First-principles data

Task: estimate the PBEsol result for a (010)-oriented Sb4S3Te3 surface (Cm, no. 8) (8.2 Å thin film).
Answer: mean distance to the nearest neighbour 2.572 Å, distance between the film's outermost nuclei 10.07 Å and shortest distance between two atoms 2.428 Å

Task: estimate the PBE result for a slab model of the (111) surface of indium metal (thickness ~9 Å, Sn replacing the outermost In atoms).
Answer: mean distance to the nearest neighbour 3.130 Å, height between the outermost atoms 6.730 Å and distance from a replaced site to the nearest atom of the rest of the film 3.016 Å

Q: What does r2SCAN give for a (100)-oriented Cd3SeS2 surface (Imm2, no. 44) (4.2 Å thin film)?
A: The mean distance to the nearest neighbour is 2.483 Å, the distance between the film's outermost nuclei is 2.830 Å and the shortest distance between two atoms is 2.460 Å.

Task: estimate the PBE result for a (100)-oriented HfNi2Si2 surface (I4/mmm, no. 139) (3.8 Å thin film).
Answer: mean distance to the nearest neighbour 2.334 Å, distance between the film's outermost nuclei 2.386 Å and shortest distance between two atoms 2.241 Å

Q: What does PBEsol give for the (110) surface of Ba2YTaO6 (Fm-3m) (11.9 Å film)?
A: The mean distance to the nearest neighbour is 2.149 Å, the distance between the film's outermost nuclei is 11.29 Å and the shortest distance between two atoms is 1.856 Å.

Task: estimate the LDA result for the (100) surface of Zr4PtZn (C2/m) (16.1 Å film) (remark: doubtful: the cell's symmetry or starting geometry may have kept it from a lower structure).
Answer: mean distance to the nearest neighbour 2.811 Å, distance between the film's outermost nuclei 14.02 Å and shortest distance between two atoms 2.734 Å

Task: estimate the r²SCAN+rVV10 result for an ultrathin sheet of diboron trioxide (R-3c, no. 167) (2-layer-thick film).
Answer: mean distance to the nearest neighbour 1.367 Å, height between the outermost atoms 3.029 Å and mean spacing of the layers 3.010 Å

Task: estimate the PBEsol result for a (11-20)-oriented thallium bismuth disulfide surface (R-3m, no. 166) (6.1 Å thin film).
Answer: mean distance to the nearest neighbour 2.827 Å, distance between the film's outermost nuclei 4.087 Å and shortest distance between two atoms 2.724 Å

Q: What does r2SCAN give for a (010)-oriented Sc4AlN5 surface (Immm, no. 71) (8.9 Å thin film)?
A: The mean distance to the nearest neighbour is 2.150 Å, the distance between the film's outermost nuclei is 6.700 Å and the shortest distance between two atoms is 2.055 Å.

Q: What does PBE give for the (110) surface of ZrSiO4 (F-43m) (8.8 Å film)?
A: The mean distance to the nearest neighbour is 1.681 Å, the distance between the film's outermost nuclei is 8.729 Å and the shortest distance between two atoms is 1.549 Å.

Q: What does PBE+D3(BJ) give for a sheet of TaMoS2Te2 (Cm) (1 layer)?
A: The mean distance to the nearest neighbour is 2.530 Å, the height between the outermost atoms is 3.392 Å, the lattice constant a is 3.420 Å and the lattice constant b is 5.935 Å.

Q: What does PBEsol give for the (100) surface of TaNb3N4 (Imm2) (5.9 Å film)?
A: The mean distance to the nearest neighbour is 2.100 Å, the distance between the film's outermost nuclei is 4.214 Å and the shortest distance between two atoms is 2.029 Å.

Q: What does PBE give for the (10-10) surface of delafossite InCuO2 (R-3m) (4.8 Å film)?
A: The mean distance to the nearest neighbour is 1.897 Å, the distance between the film's outermost nuclei is 4.290 Å and the shortest distance between two atoms is 1.739 Å.

Q: What does PBE give for a (11-20)-oriented Cd3S2Te surface (P-3m1, no. 164) (8.0 Å thin film)?
A: The mean distance to the nearest neighbour is 2.602 Å, the distance between the film's outermost nuclei is 7.325 Å and the shortest distance between two atoms is 2.508 Å.

Q: What does PBE give for a (110)-oriented AlBAs2 surface (C2/m, no. 12) (7.0 Å thin film)?
A: The mean distance to the nearest neighbour is 2.070 Å, the distance between the film's outermost nuclei is 6.309 Å and the shortest distance between two atoms is 1.946 Å.

Task: estimate the r2SCAN result for a (001) slab of karrooite (magnesium dititanate) (10.0 Å thin film).
Answer: mean distance to the nearest neighbour 1.845 Å, distance between the film's outermost nuclei 8.936 Å and shortest distance between two atoms 1.682 Å

Q: What does PBEsol give for the (11-20) surface of GaScN2 (R3m) (5.0 Å film)?
A: The mean distance to the nearest neighbour is 1.927 Å, the distance between the film's outermost nuclei is 3.408 Å and the shortest distance between two atoms is 1.851 Å.

Task: estimate the r²SCAN+D3(BJ) result for an ultrathin sheet of β-zirconium chloronitride (1L).
Answer: mean distance to the nearest neighbour 2.338 Å, height between the outermost atoms 6.233 Å and lattice constant a 3.604 Å

Q: What does PBEsol give for a (010)-oriented Hf3Zr2C5 surface (Immm, no. 71) (4.6 Å thin film)?
A: The mean distance to the nearest neighbour is 2.199 Å, the distance between the film's outermost nuclei is 2.261 Å and the shortest distance between two atoms is 2.193 Å.

Q: What does PBE+D3(BJ) give for a sheet of Ti2CO2 (I-4m2) (2 layers)?
A: The mean distance to the nearest neighbour is 1.879 Å, the height between the outermost atoms is 10.13 Å and the mean spacing of the layers is 5.963 Å.

Task: estimate the PBEsol result for a slab model of the (100) surface of WGeSi (thickness ~8 Å, Pd replacing the outermost Ge atoms).
Answer: mean distance to the nearest neighbour 2.579 Å, height between the outermost atoms 6.687 Å and distance from a replaced site to the nearest atom of the rest of the film 2.623 Å

Q: What does PBE give for the (110) surface of zinc-blende InSb (F-43m) (11.7 Å film)?
A: The mean distance to the nearest neighbour is 2.859 Å, the distance between the film's outermost nuclei is 9.925 Å and the shortest distance between two atoms is 2.840 Å.

Q: What does PBEsol give for an ultrathin sheet of Sn2SeSO8?
A: The mean distance to the nearest neighbour is 1.674 Å, the height between the outermost atoms is 5.103 Å, the lattice constant a is 5.527 Å, the lattice constant b is 7.751 Å, the mean distance from S to its 4 nearest neighbours is 1.495 Å and the mean distance from Se to its 4 nearest neighbours is 1.673 Å.

Task: estimate the PBEsol result for a (11-20)-oriented Si3C2Ge surface (P3m1, no. 156) (9.8 Å thin film).
Answer: mean distance to the nearest neighbour 1.930 Å, distance between the film's outermost nuclei 9.894 Å and shortest distance between two atoms 1.364 Å

Q: What does PBE give for a (110)-oriented half-Heusler TiNiSi surface (3.9 Å thin film)?
A: The mean distance to the nearest neighbour is 2.286 Å, the distance between the film's outermost nuclei is 1.965 Å and the shortest distance between two atoms is 2.236 Å.

Q: What does PBEsol give for a (001)-oriented PbCl2-type thorium disulphide surface (Pnma, no. 62) (8.6 Å thin film)?
A: The mean distance to the nearest neighbour is 2.759 Å, the distance between the film's outermost nuclei is 8.560 Å and the shortest distance between two atoms is 2.758 Å.

Task: estimate the PBEsol result for a (111)-oriented LuIn3 surface (Pm-3m, no. 221) (10.4 Å thin film).
Answer: mean distance to the nearest neighbour 3.141 Å, distance between the film's outermost nuclei 8.232 Å and shortest distance between two atoms 3.098 Å

Task: estimate the PBE+D3(BJ) result for an ultrathin sheet of antimony orthophosphate (P2_1/m, no. 11) (2-layer-thick film).
Answer: mean distance to the nearest neighbour 1.628 Å, height between the outermost atoms 8.280 Å and mean spacing of the layers 5.144 Å

Q: What does PBE give for a (010)-oriented AuAl surface (P2_1/m, no. 11) (7.0 Å thin film)?
A: The mean distance to the nearest neighbour is 2.551 Å, the distance between the film's outermost nuclei is 5.023 Å and the shortest distance between two atoms is 2.529 Å.

Task: estimate the PBE result for the (11-20) surface of Pb3Si5 (R3m) (4.3 Å film).
Answer: mean distance to the nearest neighbour 2.507 Å, distance between the film's outermost nuclei 3.475 Å and shortest distance between two atoms 2.276 Å

Task: estimate the PBE result for a (010)-oriented CoNiGeSi surface (Pmc2_1, no. 26) (11.8 Å thin film).
Answer: mean distance to the nearest neighbour 2.290 Å, distance between the film's outermost nuclei 10.46 Å and shortest distance between two atoms 2.239 Å

Task: estimate the r2SCAN result for the (10-10) surface of hexagonal NiSe (P63/mmc) (9.5 Å film).
Answer: mean distance to the nearest neighbour 2.449 Å, distance between the film's outermost nuclei 8.339 Å and shortest distance between two atoms 2.438 Å